Simulation summary

| formula | space group | system | observed | functional | remark | result |
|---|---|---|---|---|---|---|
| Cd₄Mg₂S₃Se₃ | P3m1 | at 6 GPa | - | DFT-PBEsol | - | hole mass (harmonic mean over directions) 0.384 m_e |
| zinc-blende cadmium sulphide | - | -1% (001) biaxial strain | unstrained CdS (hawleyite, F-43m): refractive index 2.5 (at 589 nm); unstrained CdS (zincblende, F-43m): electronic permittivity 5.27 | DFT-PBE | doubtful | mean electronic relative permittivity 6.245; long-wavelength refractive index (mean over directions) 2.499 |